Calculated properties

DD-PBE0 predicts that nitrogen substituting for oxygen in amorphous InGaZnO₄ generated with a cooling rate of 3 K/ps (remark: a learned potential made the glass; not checked against measurements, and a related check on crystals missed) has a SD of the (+1/-1) CTL over sites of 0.21 eV and a site-to-site standard deviation of the charge transition level ε(+1/-1) relative to the VBM of 0.21 eV.